Relaxed structures from a DFT study of C on Si's site near the interface of SiO2 on the polar faces of 4H-SiC (model 3)

They can include metastable forms and reference structures, such as a clean host or a free molecule. Learned potentials proposed many of the starting structures, and made any amorphous part.

A periodic cell (C92H8O62Si118, charge +2), relaxed in r2SCAN:
280
Lattice="11.0972 0 0 -0.4268 11.089 0 -0.2774 0.1456 26.3739" pbc="T T T"
C 4.13 4.504 0.587
C 3.275 7.496 0.583
C 0.042 0.065 0.739
C 8.036 0.797 0.66
C 5.035 1.537 0.688
C 1.964 2.196 0.741
C 10.134 3.024 0.719
C 7.145 3.775 0.663
C 1.159 5.233 0.733
C 6.315 6.72 0.749
C 5.511 9.654 0.665
C 9.302 5.98 0.783
C 0.338 8.187 0.782
C 8.513 8.991 0.811
C 2.421 10.423 0.834
Si 3.722 2.763 1.219
Si 2.872 5.749 1.248
Si 9.776 1.275 1.259
Si 6.744 2.039 1.294
Si 0.731 3.51 1.321
Si 8.855 4.255 1.308
Si 5.856 4.991 1.286
Si 8.032 7.215 1.332
Si 5.015 7.952 1.288
Si 4.194 10.896 1.269
Si -0.1 6.47 1.353
Si 2.033 8.671 1.363
Si 10.233 9.459 1.392
Si 7.177 10.194 1.355
Si 1.63 0.557 1.61
C 9.735 1.291 3.193
C 6.734 2.036 3.191
C 3.73 2.774 3.156
C 0.754 3.513 3.221
C 8.861 4.251 3.208
C 5.865 4.993 3.184
C 2.892 5.743 3.168
C -0.092 6.474 3.242
C 8.02 7.23 3.222
C 5.015 7.956 3.19
C 7.17 10.178 3.233
C 4.176 10.903 3.192
C 2.045 8.681 3.255
C 10.181 9.442 3.275
C 1.621 0.558 3.404
Si 6.307 0.314 3.836
Si 8.445 2.524 3.823
Si 5.444 3.27 3.805
Si 2.466 4.014 3.812
Si 10.571 4.751 3.844
Si 7.582 5.489 3.822
Si 4.591 6.23 3.815
Si 6.729 8.448 3.835
Si 3.749 9.185 3.848
Si 3.351 1.062 3.873
Si 0.317 1.807 3.892
Si 1.618 6.959 3.854
Si 9.73 7.712 3.862
Si 0.772 9.902 3.932
Si 8.884 10.668 3.859
C 6.308 0.312 5.741
C 8.444 2.529 5.734
C 5.452 3.272 5.718
C 2.473 4.016 5.728
C 10.58 4.756 5.748
C 7.586 5.493 5.729
C 4.598 6.235 5.723
C 6.729 8.448 5.738
C 3.338 1.062 5.771
C 0.329 1.804 5.781
C 1.62 6.969 5.756
C 9.724 7.716 5.761
C 3.748 9.192 5.754
C 0.767 9.92 5.814
C 8.874 10.667 5.763
Si 6.732 2.039 6.344
Si 8.871 4.26 6.343
Si 5.875 5.001 6.335
Si 1.621 0.571 6.393
Si 9.721 1.304 6.373
Si 3.752 2.789 6.358
Si 0.767 3.53 6.364
Si 2.899 5.74 6.354
Si -0.091 6.486 6.363
Si 8.013 7.22 6.352
Si 5.024 7.956 6.358
Si 2.049 8.69 6.393
Si 10.149 9.435 6.398
Si 7.162 10.168 6.363
Si 4.181 10.912 6.378
C 6.732 2.036 8.244
C 8.88 4.267 8.24
C 5.874 5.004 8.236
C 8.017 7.225 8.248
C 1.618 0.576 8.306
C 9.729 1.304 8.264
C 3.748 2.788 8.259
C 0.774 3.534 8.268
C 2.895 5.746 8.258
C -0.089 6.503 8.262
C 5.022 7.957 8.262
C 2.043 8.701 8.296
C 10.151 9.444 8.301
C 7.163 10.164 8.266
C 4.173 10.911 8.278
Si 7.164 3.771 8.832
Si -0.096 0.081 8.922
Si 8.024 0.803 8.865
Si 5.018 1.552 8.879
Si 2.054 2.305 8.908
Si 10.16 3.028 8.86
Si 4.167 4.507 8.871
Si 1.181 5.27 8.863
Si 9.302 6.004 8.86
Si 6.314 6.731 8.861
Si 3.317 7.467 8.895
Si 0.337 8.222 8.925
Si 8.448 8.938 8.908
Si 5.454 9.68 8.892
Si 2.47 10.423 8.919
C 7.17 3.773 10.708
C -0.096 0.094 10.849
C 8.032 0.795 10.754
C 5.013 1.549 10.791
C 10.169 3.029 10.769
C 4.15 4.513 10.787
C 1.166 5.292 10.765
C 9.314 6.012 10.754
C 6.317 6.732 10.753
C 3.305 7.468 10.82
C 8.457 8.929 10.833
C 5.449 9.673 10.8
C 2.466 10.428 10.839
C 2.055 2.323 10.853
C 0.34 8.24 10.86
Si 6.75 2.039 11.297
Si 0.759 3.586 11.342
Si 8.885 4.281 11.297
Si 5.883 5.003 11.312
Si 1.621 0.583 11.443
Si 9.702 1.326 11.431
Si 2.856 5.744 11.365
Si -0.104 6.519 11.431
Si 8.022 7.186 11.422
Si 5.026 7.934 11.396
Si 7.168 10.164 11.396
Si 4.177 10.907 11.433
Si 3.786 2.796 11.469
Si 2.051 8.712 11.49
Si 10.148 9.465 11.493
C 6.78 1.998 13.115
C 8.925 4.288 13.124
C 5.865 4.983 13.143
C 1.639 0.619 13.349
C 0.841 3.728 13.311
C 2.751 5.617 13.342
C 5.002 7.855 13.282
C 7.162 10.137 13.284
C 9.715 1.382 13.391
C -0.107 6.546 13.366
C 8.02 7.136 13.356
C 4.202 10.875 13.356
C 3.962 2.694 13.521
C 2.08 8.713 13.461
C 10.151 9.495 13.456
C 2.168 4.294 13.662
Si 6.35 0.346 13.81
Si 0.374 1.904 13.833
Si 6.732 8.361 13.848
Si 8.342 2.687 13.87
Si 5.756 3.303 13.932
Si 10.489 4.853 13.881
Si 7.551 5.303 13.886
Si 4.602 6.091 13.872
Si 3.367 0.983 14.02
Si 1.57 7.001 14.037
Si 9.685 7.737 14.009
Si 3.862 9.139 14.007
Si 0.783 9.988 14.041
Si 8.814 10.711 13.998
O 2.936 3.466 14.359
C 7.237 3.76 15.132
O 6.47 0.585 15.429
O 0.246 2.086 15.467
O 10.238 4.768 15.521
O 4.782 5.932 15.483
H 9.693 7.692 15.493
O 6.722 8.269 15.471
O 4.232 9.131 15.641
O 8.518 10.755 15.646
O 3.16 0.941 15.669
O 1.664 6.976 15.689
O 0.914 10.152 15.706
H 7.228 3.755 16.217
Si 5.581 8.746 16.519
Si 7.143 11.119 16.477
Si 1.811 11.128 16.649
Si 0.171 2.043 17.004
Si 10.458 4.784 17.115
Si 4.759 6.039 17.093
Si 1.815 6.495 17.244
O 6.342 9.957 17.29
O 0.864 5.204 17.441
O 8.009 1.199 17.489
O 5.288 7.515 17.516
O 1.148 0.974 17.586
O 3.248 5.883 17.571
O 10.441 3.19 17.674
O 5.565 4.835 17.781
O 2.692 10.499 17.811
O 9.447 5.703 17.942
O 1.525 7.616 18.358
Si 7.638 1.663 18.989
O 7.066 3.172 19.011
Si 5.717 4.054 19.197
Si 2.588 10.469 19.442
O 4.468 3.081 19.545
Si 9.573 6.278 19.486
O 10.381 7.685 19.582
O 6.565 0.659 19.672
O 9.039 1.606 19.8
Si 0.837 8.136 19.752
O 1.175 9.73 19.798
O 3.858 9.566 19.877
O 3.043 0.888 20.046
O 8.075 6.54 19.964
O 10.381 5.113 20.29
O 5.885 5.146 20.37
O 5.845 7.804 20.523
Si 3.846 2.14 20.731
Si 6.705 6.47 20.814
Si 4.778 8.902 21.044
O 1.351 7.542 21.166
Si 6.295 0.575 21.29
Si 9.071 1.682 21.42
O 5.026 1.505 21.636
O 2.931 3.042 21.698
O 5.6 10.13 21.723
Si 10.368 4.492 21.8
O 9.433 3.18 21.855
O 10.139 0.638 22.008
O 7.607 1.232 21.972
O 3.778 8.156 22.049
O 2.847 5.689 22.089
Si 2.469 7.251 22.313
O 0.723 4.164 22.392
O 7.088 6.319 22.376
Si 2.329 4.243 22.602
O 9.657 5.605 22.705
O 8.739 9.627 23.253
Si 8.273 5.976 23.418
Si 9.506 11.041 23.456
O 2.001 7.586 23.86
O -0.12 11.012 24.116
O 2.745 4.159 24.178
O 8.652 7.264 24.292
Si 8.051 8.731 24.416
O 9.029 0.838 24.451
O 7.856 4.855 24.475
O 6.444 8.609 24.512
O 5.322 4.193 24.585
O 5.967 11.094 24.647
O 7.111 2.417 24.654
O 4.065 6.415 24.744
O 3.954 9.117 24.676
Si 3.16 7.74 25.049
Si 3.935 4.83 25.089
Si 7.59 0.989 25.18
Si 6.786 3.881 25.182
Si 5.382 9.673 25.182
Si 0.832 0.4 25.558
O 1.37 1.976 25.695
O 8.542 9.431 25.781
O 1.756 10.557 25.784
H 4.765 1.663 25.963
H 9.89 3.195 25.994
H 0.826 5.373 26.007
H 6.056 6.867 26.027
H 9.058 6.141 26.067
H 0.061 8.346 26.058

A periodic cell (C92H8O62Si118, charge +2), relaxed in r2SCAN:
280
Lattice="11.0972 0 0 -0.4268 11.089 0 -0.2774 0.1456 26.3739" pbc="T T T"
C 4.129 4.497 0.586
C 3.275 7.489 0.585
C 0.042 0.055 0.744
C 8.036 0.788 0.663
C 5.035 1.528 0.69
C 1.963 2.186 0.744
C 10.133 3.014 0.722
C 7.144 3.766 0.667
C 1.157 5.223 0.736
C 5.512 9.647 0.669
C 9.301 5.971 0.787
C 6.315 6.712 0.752
C 0.336 8.177 0.787
C 8.512 8.983 0.814
C 2.42 10.414 0.839
Si 3.72 2.754 1.219
Si 2.87 5.741 1.249
Si 9.775 1.265 1.264
Si 6.743 2.029 1.296
Si 0.73 3.5 1.325
Si 8.855 4.245 1.312
Si 5.855 4.983 1.287
Si 8.032 7.207 1.335
Si 5.015 7.944 1.29
Si 4.194 10.887 1.272
Si -0.101 6.46 1.357
Si 2.031 8.662 1.367
Si 10.232 9.449 1.397
Si 7.177 10.186 1.359
Si 1.628 0.547 1.614
C 9.732 1.279 3.198
C 6.731 2.025 3.193
C 3.726 2.765 3.157
C 0.75 3.502 3.224
C 8.86 4.24 3.211
C 5.863 4.984 3.185
C 2.889 5.733 3.17
C -0.094 6.463 3.247
C 8.019 7.221 3.225
C 5.012 7.946 3.193
C 7.168 10.167 3.237
C 4.173 10.892 3.194
C 2.042 8.671 3.259
C 10.179 9.43 3.281
C 1.617 0.548 3.408
Si 6.303 0.302 3.838
Si 8.443 2.513 3.826
Si 5.441 3.26 3.804
Si 2.462 4.005 3.813
Si 10.569 4.74 3.849
Si 7.582 5.479 3.823
Si 4.588 6.22 3.816
Si 6.726 8.437 3.838
Si 3.347 1.052 3.873
Si 0.314 1.797 3.897
Si 1.614 6.948 3.859
Si 9.73 7.7 3.869
Si 3.746 9.174 3.851
Si 0.77 9.89 3.937
Si 8.881 10.657 3.865
C 6.302 0.299 5.742
C 8.44 2.517 5.736
C 5.446 3.262 5.715
C 2.466 4.005 5.729
C 7.586 5.481 5.729
C 4.592 6.224 5.724
C 6.725 8.434 5.741
C 3.331 1.05 5.77
C 0.323 1.792 5.788
C 10.578 4.744 5.753
C 1.615 6.958 5.761
C 9.725 7.701 5.769
C 3.742 9.18 5.757
C 0.763 9.908 5.82
C 8.87 10.653 5.769
Si 6.726 2.027 6.338
Si 8.87 4.248 6.347
Si 5.875 4.992 6.329
Si 1.614 0.558 6.398
Si 9.715 1.291 6.379
Si 3.745 2.778 6.351
Si 0.762 3.519 6.373
Si 2.891 5.728 6.356
Si -0.091 6.47 6.378
Si 8.013 7.207 6.356
Si 5.018 7.945 6.36
Si 2.043 8.677 6.401
Si 10.145 9.42 6.406
Si 7.156 10.154 6.365
Si 4.172 10.9 6.376
C 6.721 2.025 8.235
C 3.737 2.778 8.248
C 8.88 4.253 8.244
C 5.877 4.998 8.225
C 1.608 0.56 8.312
C 9.717 1.288 8.27
C 0.767 3.518 8.281
C 2.888 5.733 8.261
C -0.086 6.479 8.283
C 8.02 7.212 8.252
C 5.014 7.948 8.264
C 2.036 8.684 8.307
C 10.146 9.425 8.311
C 7.153 10.149 8.268
C 4.158 10.9 8.276
Si 7.162 3.759 8.821
Si 4.171 4.5 8.842
Si 10.989 0.064 8.928
Si 8.006 0.79 8.86
Si 5.006 1.542 8.861
Si 2.044 2.289 8.908
Si 10.153 3.01 8.876
Si 1.185 5.244 8.898
Si 9.302 5.987 8.874
Si 6.314 6.728 8.854
Si 3.312 7.45 8.903
Si 0.33 8.199 8.943
Si 8.441 8.926 8.916
Si 5.439 9.674 8.893
Si 2.457 10.407 8.928
C 7.992 0.783 10.744
C 7.168 3.761 10.694
C 4.177 4.504 10.739
C 6.321 6.742 10.742
C 4.991 1.544 10.769
C 10.159 3.002 10.784
C 1.191 5.246 10.825
C 9.318 5.991 10.772
C 3.305 7.446 10.831
C 8.444 8.923 10.844
C 5.42 9.682 10.802
C 10.977 0.073 10.854
C 2.056 2.298 10.851
C 0.331 8.207 10.881
C 2.442 10.407 10.851
Si 6.719 2.036 11.284
Si 8.878 4.259 11.305
Si 5.901 5.009 11.275
Si 9.655 1.295 11.421
Si 3.779 2.814 11.386
Si 0.755 3.525 11.419
Si 2.914 5.706 11.378
Si 8.025 7.177 11.432
Si 5.024 7.944 11.389
Si 7.138 10.156 11.398
Si 4.141 10.922 11.442
Si 1.593 0.564 11.451
Si -0.091 6.474 11.465
Si 2.042 8.681 11.507
Si 10.14 9.44 11.508
C 6.685 2.02 13.105
C 8.872 4.26 13.131
C 5.899 5.028 13.095
C 5.011 7.92 13.273
C 7.099 10.133 13.283
C 1.564 0.6 13.357
C 9.559 1.291 13.362
C 0.567 3.493 13.354
C 2.961 5.54 13.368
C -0.076 6.456 13.4
C 8.028 7.136 13.374
C 4.112 10.979 13.378
C 3.787 2.98 13.453
C 2.075 8.648 13.472
C 10.139 9.461 13.476
C 2.864 4.105 13.707
Si 6.289 0.37 13.82
Si 0.162 1.742 13.845
Si 4.705 6.17 13.84
Si 8.253 2.669 13.867
Si 5.694 3.375 13.876
Si 10.43 4.77 13.921
Si 7.547 5.307 13.883
Si 6.73 8.376 13.859
Si 3.244 1.165 14.011
Si 9.716 7.691 14.029
Si 3.825 9.188 14.006
Si 8.746 10.647 13.998
Si 1.637 6.873 14.065
Si 0.79 9.947 14.057
O 1.734 3.728 14.324
C 7.165 3.777 15.12
O 6.469 0.607 15.434
O -0.013 1.861 15.488
O 4.857 5.957 15.454
H 9.712 7.651 15.513
O 6.689 8.273 15.483
O 10.192 4.729 15.561
O 4.208 9.168 15.633
O 8.477 10.678 15.646
O 3.085 1.104 15.665
O 1.698 6.935 15.711
O 0.982 10.159 15.712
H 7.146 3.764 16.204
Si 5.54 8.758 16.52
Si 7.127 11.102 16.479
Si 2.254 0.104 16.642
Si 0.099 1.991 17.017
Si 10.438 4.773 17.148
Si 4.78 6.027 17.068
Si 1.853 6.446 17.259
O 6.298 9.965 17.298
O 8.045 1.171 17.484
O 0.825 5.232 17.496
O 3.269 5.749 17.501
O 5.212 7.529 17.513
O 1.159 1 17.598
O 10.451 3.182 17.701
O 5.633 4.864 17.767
O 2.76 10.585 17.778
O 9.407 5.678 17.968
O 1.675 7.585 18.382
Si 7.67 1.656 18.978
O 7.114 3.17 18.981
Si 5.777 4.071 19.179
Si 2.638 10.504 19.408
O 4.519 3.11 19.535
Si 9.605 6.307 19.482
O 10.458 7.69 19.492
O 6.585 0.67 19.666
Si 0.907 8.143 19.718
O 1.229 9.742 19.732
O 9.069 1.589 19.792
O 3.899 9.592 19.852
O 3.082 0.914 20.034
O 8.133 6.633 20.004
O 5.969 5.16 20.349
O 10.404 5.15 20.304
O 5.859 7.815 20.529
Si 3.882 2.17 20.715
Si 6.747 6.5 20.819
Si 4.796 8.923 21.035
O 1.36 7.582 21.166
Si 6.316 0.592 21.285
Si 9.098 1.682 21.412
O 5.055 1.532 21.63
O 2.962 3.075 21.673
O 5.617 10.149 21.721
O 9.463 3.183 21.83
Si 10.387 4.503 21.8
O 10.154 0.634 22.013
O 7.63 1.246 21.964
O 3.783 8.189 22.038
O 2.859 5.715 22.079
Si 2.48 7.277 22.307
O 0.745 4.173 22.382
O 7.104 6.328 22.385
Si 2.349 4.263 22.587
O 9.67 5.593 22.726
O 8.738 9.624 23.256
Si 8.284 5.974 23.43
Si 9.51 11.036 23.459
O 2.01 7.596 23.856
O -0.118 10.998 24.122
O 2.757 4.166 24.165
O 8.665 7.262 24.304
Si 8.056 8.726 24.421
O 9.033 0.834 24.453
O 7.858 4.853 24.483
O 6.449 8.601 24.516
O 5.327 4.189 24.588
O 5.973 11.087 24.65
O 7.116 2.412 24.657
O 4.07 6.415 24.747
O 3.958 9.115 24.68
Si 3.94 4.829 25.088
Si 3.163 7.739 25.051
Si 7.595 0.983 25.183
Si 6.789 3.875 25.186
Si 5.388 9.667 25.185
Si 0.832 0.389 25.563
O 1.367 1.966 25.698
O 8.541 9.43 25.786
O 1.755 10.547 25.788
H 4.766 1.654 25.964
H 9.889 3.183 25.997
H 0.823 5.363 26.01
H 6.056 6.86 26.03
H 9.059 6.131 26.072
H 0.059 8.336 26.062

A periodic cell (C92H8O62Si118, charge +1, net moment 1 μB), relaxed in r2SCAN:
280
Lattice="11.0972 0 0 -0.4268 11.089 0 -0.2774 0.1456 26.3739" pbc="T T T"
C 4.136 4.509 0.601
C 3.287 7.495 0.573
C 0.05 0.064 0.729
C 8.043 0.8 0.654
C 5.04 1.537 0.683
C 1.971 2.196 0.735
C 10.14 3.024 0.71
C 7.143 3.774 0.664
C 1.166 5.233 0.728
C 6.324 6.72 0.744
C 5.519 9.657 0.658
C 9.308 5.978 0.776
C 0.344 8.184 0.773
C 8.521 8.995 0.804
C 2.427 10.421 0.824
Si 3.727 2.763 1.218
Si 2.877 5.752 1.249
Si 9.783 1.274 1.252
Si 6.748 2.037 1.291
Si 0.737 3.51 1.314
Si 8.858 4.253 1.3
Si 5.861 4.993 1.29
Si -0.094 6.468 1.347
Si 8.04 7.216 1.323
Si 5.024 7.953 1.28
Si 7.184 10.196 1.349
Si 4.2 10.895 1.261
Si 2.041 8.668 1.352
Si 10.241 9.458 1.385
Si 1.636 0.555 1.6
C 9.74 1.287 3.184
C 6.738 2.031 3.184
C 3.733 2.771 3.151
C 0.757 3.509 3.212
C 8.865 4.247 3.2
C 5.871 4.991 3.182
C 2.895 5.741 3.164
C -0.087 6.47 3.236
C 8.027 7.227 3.214
C 5.021 7.952 3.182
C 2.051 8.676 3.244
C 7.176 10.174 3.226
C 4.18 10.898 3.182
C 10.187 9.437 3.268
C 1.625 0.554 3.393
Si 6.311 0.309 3.829
Si 8.45 2.519 3.817
Si 5.448 3.266 3.8
Si 2.468 4.011 3.807
Si 10.575 4.746 3.839
Si 7.589 5.486 3.819
Si 4.595 6.226 3.812
Si 6.734 8.443 3.829
Si 3.754 9.178 3.84
Si 3.355 1.058 3.865
Si 0.321 1.803 3.885
Si 1.621 6.954 3.851
Si 9.736 7.707 3.859
Si 0.779 9.896 3.923
Si 8.89 10.664 3.853
C 6.311 0.305 5.728
C 8.448 2.522 5.725
C 5.455 3.266 5.706
C 2.472 4.009 5.717
C 10.582 4.749 5.74
C 7.591 5.485 5.723
C 4.599 6.226 5.715
C 1.622 6.96 5.75
C 6.733 8.438 5.732
C 3.751 9.182 5.743
C 3.34 1.054 5.757
C 0.33 1.797 5.771
C 9.73 7.706 5.756
C 0.773 9.91 5.801
C 8.88 10.66 5.753
Si 6.735 2.032 6.334
Si 3.752 2.784 6.346
Si 8.876 4.252 6.342
Si 5.879 4.993 6.328
Si 1.621 0.562 6.382
Si 9.724 1.297 6.37
Si 0.766 3.523 6.364
Si 2.899 5.729 6.354
Si -0.085 6.475 6.368
Si 8.02 7.21 6.352
Si 5.025 7.945 6.354
Si 2.052 8.678 6.391
Si 10.156 9.427 6.391
Si 7.167 10.161 6.352
Si 4.183 10.903 6.364
C 6.731 2.029 8.227
C 3.744 2.784 8.234
C 8.885 4.256 8.238
C 5.879 4.994 8.224
C 8.026 7.212 8.25
C 7.166 10.154 8.248
C 1.614 0.562 8.281
C 9.727 1.295 8.258
C 0.77 3.524 8.262
C 2.896 5.731 8.252
C -0.08 6.485 8.267
C 5.019 7.94 8.252
C 2.045 8.681 8.288
C 10.158 9.432 8.289
C 4.173 10.899 8.252
Si 7.168 3.762 8.822
Si 11 0.07 8.916
Si 8.019 0.793 8.854
Si 5.008 1.546 8.852
Si 2.05 2.291 8.89
Si 10.162 3.016 8.873
Si 4.17 4.499 8.864
Si 1.192 5.25 8.89
Si 9.315 5.985 8.868
Si 6.315 6.719 8.851
Si 3.314 7.443 8.909
Si 0.339 8.205 8.929
Si 8.456 8.935 8.893
Si 5.454 9.664 8.87
Si 2.466 10.41 8.897
C 8.011 0.784 10.738
C 4.989 1.548 10.741
C 7.173 3.761 10.7
C 6.325 6.719 10.746
C -0.107 0.081 10.836
C 2.051 2.297 10.795
C 10.169 3.01 10.784
C 4.167 4.501 10.77
C 1.186 5.255 10.79
C 9.33 5.988 10.774
C 3.3 7.43 10.83
C 8.469 8.937 10.811
C 5.448 9.652 10.763
C 2.458 10.414 10.793
C 0.34 8.218 10.859
Si 6.713 2.024 11.262
Si 8.887 4.249 11.307
Si 5.89 4.986 11.297
Si 1.616 0.572 11.42
Si 9.679 1.304 11.434
Si 3.746 2.799 11.438
Si 0.784 3.537 11.403
Si 8.039 7.204 11.361
Si 5.017 7.92 11.386
Si 7.155 10.151 11.379
Si 4.173 10.901 11.368
Si 2.877 5.689 11.463
Si -0.065 6.488 11.463
Si 2.055 8.707 11.475
Si 10.165 9.456 11.505
C 6.673 2 13.07
C 8.916 4.255 13.19
C 5.905 4.986 13.177
C 4.182 10.914 13.243
C 1.612 0.601 13.307
C 0.894 3.576 13.3
C 8.055 7.194 13.302
C 5.001 7.859 13.266
C 7.14 10.122 13.261
C 9.634 1.341 13.382
C 3.647 2.9 13.425
C 2.838 5.511 13.428
C -0.042 6.499 13.411
C 2.089 8.718 13.4
C 10.171 9.487 13.478
Si 7.61 5.45 13.607
Si 6.309 0.331 13.768
Si 0.302 1.845 13.848
Si 6.712 8.371 13.84
Si 3.347 1.072 13.886
Si 8.244 2.626 13.871
Si 5.586 3.282 13.904
C 2.392 3.921 13.89
Si 10.589 4.764 13.917
Si 4.595 6.094 13.895
Si 3.843 9.181 13.949
Si 1.704 6.969 14.031
Si 9.749 7.722 14.013
Si 8.788 10.675 14.011
Si 0.829 10.012 14.071
C 7.027 3.328 15.217
O 6.456 0.538 15.384
O 2.232 3.791 15.352
O 3.516 0.835 15.489
O 0.201 2.016 15.459
O 10.141 4.747 15.511
O 4.83 5.861 15.492
H 9.652 7.67 15.488
O 6.683 8.192 15.46
O 2.028 7.3 15.62
O 4.243 9.19 15.568
O 8.461 10.664 15.64
O 1.045 10.324 15.708
H 7.082 3.508 16.286
Si 1.268 2.837 16.363
Si 5.522 8.712 16.482
Si 7.104 11.072 16.463
Si 2.469 0.243 16.573
Si 10.596 4.982 17.05
Si 4.612 5.994 17.085
O 0.4 6.28 17.147
O 1.923 1.642 17.222
Si 1.876 6.845 17.173
O 6.299 9.901 17.266
O 0.45 3.731 17.431
O 7.898 1.165 17.476
O 3.062 5.791 17.473
O 5.092 7.507 17.471
O 5.439 4.844 17.829
O 2.711 10.577 17.815
O 9.418 5.37 18.084
O 1.889 7.842 18.441
Si 7.583 1.65 18.969
O 7.005 3.158 18.971
Si 5.702 4.082 19.233
O 10.549 7.596 19.425
Si 2.583 10.527 19.435
Si 9.669 6.216 19.48
O 6.518 0.662 19.697
O 4.456 3.156 19.677
Si 0.936 8.203 19.725
O 8.982 1.62 19.782
O 1.155 9.819 19.821
O 3.835 9.601 19.913
O 8.201 6.628 19.986
O 3.055 0.923 20.088
O 6.001 5.197 20.359
O 10.477 5.153 20.41
O 5.904 7.856 20.457
Si 3.84 2.153 20.805
Si 6.795 6.543 20.775
Si 4.793 8.901 21.02
O 1.384 7.622 21.174
Si 6.279 0.568 21.314
Si 9.047 1.685 21.393
O 5.025 1.503 21.7
O 5.593 10.12 21.748
O 2.919 3.011 21.806
O 9.385 3.185 21.844
Si 10.363 4.465 21.869
O 10.141 0.665 21.988
O 7.607 1.204 21.987
O 3.853 8.065 22.023
O 2.766 5.661 22.096
Si 2.488 7.247 22.297
O 7.136 6.419 22.355
O 0.684 4.078 22.507
Si 2.286 4.221 22.662
O 9.655 5.551 22.808
O 8.758 9.646 23.242
Si 8.265 6.017 23.433
Si 9.522 11.064 23.431
O 2.039 7.592 23.851
O -0.104 11.028 24.096
O 2.703 4.191 24.24
O 8.69 7.296 24.305
Si 8.077 8.756 24.411
O 9.052 0.839 24.454
O 7.742 4.95 24.498
O 6.471 8.631 24.511
O 7.18 2.449 24.646
O 5.275 4.108 24.604
O 5.975 11.119 24.648
O 4.102 6.407 24.748
O 3.979 9.117 24.666
Si 3.192 7.735 25.037
Si 3.929 4.826 25.11
Si 7.612 1.004 25.172
Si 6.762 3.884 25.185
Si 5.401 9.688 25.173
Si 0.839 0.401 25.545
O 1.379 1.976 25.689
O 8.557 9.456 25.78
O 1.762 10.556 25.773
H 4.768 1.666 25.957
H 9.895 3.193 25.985
H 0.836 5.374 26.002
H 6.066 6.862 26.023
H 0.065 8.341 26.049
H 9.066 6.14 26.061
